DFT results

AgCuIn₂Se₂S₂ (space group P-4, No. 81), under biaxial strain of +0.8% in the (100) plane; GGA-PBE; energy relative to the unstrained structure: 0.425 meV atom⁻¹; average in-plane stress (σxx + σyy)/2 (tensile > 0): 0.383 GPa
Cu3TeS3Cl (space group R3m), +3% biaxial strain in the (0001) plane; GGA-PBEsol; energy relative to the unstrained structure: 10.79 meV atom⁻¹; average in-plane stress (σxx + σyy)/2 (tensile > 0): 3.028 GPa; directionally averaged hole effective mass (harmonic mean): 0.734 m₀
ordered W₀.₅Mo₀.₅ (space group Cmmm, No. 65), under biaxial strain of -3% in the (100) plane; MACE-MPA-0 (machine-learned potential); energy relative to the unstrained structure: 57.17 meV atom⁻¹; average in-plane stress (σxx + σyy)/2 (tensile > 0): -19.68 GPa
Sc4InAlN6 (space group Cm), +3.6% shear strain between [100] and [010]; PET-OMAD-S (machine-learned potential); energy relative to the unstrained structure: 4.796 meV atom⁻¹; shear stress τ: 3.928 GPa
Tl₃NbS₂Se₂ (space group Fmm2, No. 42), under biaxial strain of -1.2% in the (001) plane; PET-MAD-S 1.6 (machine-learned potential); energy relative to the unstrained structure: 1.304 meV atom⁻¹; average in-plane stress (σxx + σyy)/2 (tensile > 0): -0.590 GPa
ordered Ga₀.₇₅Al₀.₂₅N (space group P-43m, No. 215), under biaxial strain of +1% in the (001) plane; PET-OMat-S (machine-learned potential); energy relative to the unstrained structure: 1.840 meV atom⁻¹; average in-plane stress (σxx + σyy)/2 (tensile > 0): 2.565 GPa
Cd₇S₅Se₂ (space group R3m, No. 160), -1% axial strain in the [1-100] direction; Stillinger-Weber (force field); energy relative to the unstrained structure: 0.787 meV atom⁻¹; uniaxial stress σ (positive in tension): -0.982 GPa
SiO2 (space group P6422), -0.75% uniaxial strain along [1-100]; PET-OMAD-S (machine-learned potential); energy relative to the unstrained structure: 0.282 meV atom⁻¹; uniaxial stress σ (positive in tension): -0.871 GPa